First-principles data

Ge1 Pt4 Si1 (P$\bar{6}$m2) | AM05 | near-Fermi-level density of states (DOS, window half-width ≈ 0.2 eV) 0.443 states/eV per atom
V2 W3 (C2/m), +3.6% uniaxial strain along [001] | GGA-PBEsol | near-Fermi-level density of states (DOS, window half-width ≈ 0.2 eV) 0.583 states/eV per atom | axial stress under uniaxial loading (tensile positive) 8.269 GPa
Nb3 Ta3 Zn4 (Amm2) | r²SCAN | near-Fermi-level density of states (DOS, window half-width ≈ 0.2 eV) 0.815 states/eV per atom
Mo2 Nb1 Se4 (C2/m) | GGA-PBE | near-Fermi-level density of states (DOS, window half-width ≈ 0.2 eV) 0.557 states/eV per atom
InGaTe2 (I4cm) | rev-vdW-DF2 | near-Fermi-level density of states (DOS, window half-width ≈ 0.2 eV) 0.093 states/eV per atom | energy per atom referenced to the P3m1 structure -2.30 meV atom⁻¹
Mo1 Nb2 W1 (Pmm2) | WC | near-Fermi-level density of states (DOS, window half-width ≈ 0.2 eV) 0.593 states/eV per atom
TaNbN2 (Cm) | r2SCAN+rVV10 (remark: doubtful) | near-Fermi-level density of states (DOS, window half-width ≈ 0.2 eV) 0.044 states/eV per atom
Ni1 O6 Os1 Sr2 (P4/mmm) | GGA-PBE | near-Fermi-level density of states (DOS, window half-width ≈ 0.2 eV) 0.555 states/eV per atom | degree of spin polarisation around E$_F$ 28.99 % | largest atomic spin magnetic moment 1.347 Bohr magnetons